LaRuSn2 (space group Cmcm, orthorhombic) by DFT-r2SCAN -> formation energy -0.5 eV/atom